DFT (r2SCAN) gives CuAgCo$_2$ (R-3m, rhombohedral) (spins parallel) a density of states within about 0.4 eV of the Fermi level of 0.608 states/eV per atom, a spin polarisation near the Fermi level of -54.24 % and a largest spin moment on one atom of 1.914 μB.
DFT (PBEsol) gives Cr6FeCoB4 (Amm2) (+1.6% biaxial strain in the (001) plane) a density of states within about 0.4 eV of the Fermi level of 0.782 states/eV per atom, an energy relative to the unstrained cell of 8.481 meV/atom and a mean in-plane stress, positive in tension of 9.490 GPa.
DFT (PBEsol) predicts that Hf$_5$Ge$_3$ (P6$_3$/mcm, hexagonal) (-1.5% biaxial strain in the (0001) plane, other dimensions held) has a density of states within about 0.4 eV of the Fermi level of 0.492 states/eV per atom, an energy relative to the unstrained cell of 10.92 meV/atom and a mean in-plane stress, positive in tension of -6.348 GPa.
DFT (PBEsol) predicts that Ni8AgAl3 (P-6m2) (remark: doubtful: the average over energy may be far from the value at the Fermi level itself, and can even change the other way) has a density of states within about 0.4 eV of the Fermi level of 0.904 states/eV per atom.
DFT (PBEsol) gives TaSiC$_2$ (P3m1, trigonal) (+0.8% biaxial strain in the (0001) plane) a density of states within about 0.4 eV of the Fermi level of 0.327 states/eV per atom, an energy relative to the unstrained cell of 1.890 meV/atom and a mean in-plane stress, positive in tension of 3.193 GPa.
HSE06+D3(BJ) predicts that NbMoWReSe8 (Pmm2) (+1.5% biaxial strain in the (010) plane, other dimensions held) has a density of states within about 0.4 eV of the Fermi level of 0.260 states/eV per atom, an energy relative to the unstrained cell of 5.428 meV/atom and a mean in-plane stress, positive in tension of 3.088 GPa.
WC predicts that VS (P6$_3$mc, hexagonal) (spins 90° spiral) has a density of states within about 0.4 eV of the Fermi level of 0.795 states/eV per atom, a largest spin moment on one atom of 1.849 μB and an energy relative to the parallel start of -7.281 meV per V atom.
DFT (PBEsol) gives ordered Pd$_5$AuSe$_{0.5}$S$_{0.5}$ (I4/mmm, tetragonal) (-1% uniaxial strain along [001]) a density of states within about 0.4 eV of the Fermi level of 0.644 states/eV per atom, an energy relative to the unstrained cell of 0.644 meV/atom and a uniaxial stress, positive in tension of -1.270 GPa.
DFT (r2SCAN) predicts that AlIrCoTi (P4$_2$22, tetragonal) has a density of states within about 0.4 eV of the Fermi level of 0.307 states/eV per atom, a spin polarisation near the Fermi level of 74.52 %, a shear modulus (Hill average) of 101.8 GPa, a Young's modulus (Hill average) of 261.0 GPa, an elastic constant C11 of 298.4 GPa and an elastic constant C12 of 151.0 GPa.
HSE03 gives Pd$_2$PtFe$_2$Mn (P4mm, tetragonal) (on the lattice of MnFe2PtNi2) a density of states within about 0.4 eV of the Fermi level of 0.389 states/eV per atom and a largest spin moment on one atom of 4.084 μB.
AM05 gives Cu$_2$LaAsP (Cmcm, orthorhombic) a density of states within about 0.4 eV of the Fermi level of 0.366 states/eV per atom.
DFT (r2SCAN) gives Ir2Sn (Pnma) a density of states within about 0.4 eV of the Fermi level of 0.495 states/eV per atom, a shear modulus (Hill average) of 84.04 GPa, a Young's modulus (Hill average) of 225.3 GPa, a Poisson's ratio (Hill average) of 0.341, a longitudinal speed of sound in a polycrystal of 4.473 km/s and a transverse speed of sound in a polycrystal of 2.200 km/s.
DFT (PBEsol) predicts that In4Al2N3P3 (P3m1) (on the lattice of In4Al2N3As3) has a density of states within about 0.4 eV of the Fermi level of 0.095 states/eV per atom.
TASK gives Ga$_4$InHgSe$_8$ (P-42m, tetragonal) a density of states within about 0.4 eV of the Fermi level of 0.314 states/eV per atom.
DFT (PBEsol) gives ordered Zr$_{0.5}$Ti$_{2.5}$O$_4$ (Cmmm, orthorhombic) a density of states within about 0.4 eV of the Fermi level of 0.385 states/eV per atom.
DFT (PBEsol) gives AlWO$_4$ (Immm, orthorhombic) (at 10 GPa) (remark: doubtful: the cells may differ in a second way, such as a distortion that only some of them made, so their differences needn't come from the stated change) a density of states within about 0.4 eV of the Fermi level of 0.500 states/eV per atom.
DFT (r2SCAN) gives Cu$_4$CdCaO$_6$ (Pmm2, orthorhombic) (-0.5% biaxial strain in the (001) plane) a density of states within about 0.4 eV of the Fermi level of 0.284 states/eV per atom, an energy relative to the unstrained cell of 0.398 meV/atom and a mean in-plane stress, positive in tension of -0.914 GPa.
DFT (LDA) gives WV$_3$Si$_2$C$_6$ (P3m1, trigonal) a density of states within about 0.4 eV of the Fermi level of 0.549 states/eV per atom.
mBEEF predicts that ordered Hf$_{0.5}$Zr$_{0.5}$V$_3$Ge$_2$ (Amm2, orthorhombic) (+2.4% biaxial strain in the (001) plane, other dimensions held) (remark: doubtful: the average over energy may be far from the value at the Fermi level itself, and can even change the other way) has a density of states within about 0.4 eV of the Fermi level of 0.531 states/eV per atom.
hybrid DFT (HSE06) predicts that MgCdY6Sn4 (P4/mmm) has a density of states within about 0.4 eV of the Fermi level of 0.586 states/eV per atom.
DFT (PBEsol) predicts that Y3Sc3P2As3Sb (Cm) has a density of states within about 0.4 eV of the Fermi level of 0.159 states/eV per atom.
DFT (PBEsol) gives Co2Pt2Ni3Al7 (P4/mmm) (+2% biaxial strain in the (001) plane) a density of states within about 0.4 eV of the Fermi level of 0.465 states/eV per atom, a spin polarisation near the Fermi level of 4.69 %, a largest spin moment on one atom of 0.385 μB and a mean in-plane stress, positive in tension of 1.483 GPa.
DFT (LDA) gives Heusler HfCo2Sn (Fm-3m) a density of states within about 0.4 eV of the Fermi level of 0.815 states/eV per atom, a spin polarisation near the Fermi level of -15.68 % and a largest spin moment on one atom of 0.586 μB.
TM gives Al$_2$Ni$_9$Si (P4/mmm, tetragonal) (at 3 GPa) a density of states within about 0.4 eV of the Fermi level of 0.899 states/eV per atom.
DFT (LDA) predicts that Sn$_2$CuNi$_8$Pd (P3m1, trigonal) has a density of states within about 0.4 eV of the Fermi level of 1.244 states/eV per atom.
optB86b-vdW gives PdFeOTe (Pmmn) (spins parallel) a density of states within about 0.4 eV of the Fermi level of 0.779 states/eV per atom, a spin polarisation near the Fermi level of -35.13 % and a largest spin moment on one atom of 2.858 μB.
DFT (r2SCAN) gives ordered Zr$_{0.5}$Ti$_{1.5}$CoNiGe$_2$ (Pm, monoclinic) (at 3 GPa) a density of states within about 0.4 eV of the Fermi level of 0.679 states/eV per atom.
hybrid DFT (HSE06) gives CuPt$_{12}$Re$_3$ (P4/mmm, tetragonal) (+4.5% shear strain between [001] and [100]) a density of states within about 0.4 eV of the Fermi level of 0.844 states/eV per atom, an energy relative to the unstrained cell of 12.00 meV/atom and a shear stress of 5.747 GPa.
HSE12s gives Yb$_4$SiSe$_3$ (Fmmm, orthorhombic) a density of states within about 0.4 eV of the Fermi level of 0.570 states/eV per atom.
rev-vdW-DF2 predicts that ordered SnSe$_{1.5}$Te$_{0.5}$ (P-6m2, hexagonal) (on the lattice of Ti2Se3Te) has a density of states within about 0.4 eV of the Fermi level of 0.599 states/eV per atom.
rev-vdW-DF2 predicts that ordered Zr$_{0.75}$Ti$_{0.25}$Te$_2$ (C2/m, monoclinic) has a density of states within about 0.4 eV of the Fermi level of 0.412 states/eV per atom.
hybrid DFT (HSE06) gives TiTa$_2$SiC$_4$ (P3m1, trigonal) (P3m1 order with 40% unlike pairs) a density of states within about 0.4 eV of the Fermi level of 0.308 states/eV per atom.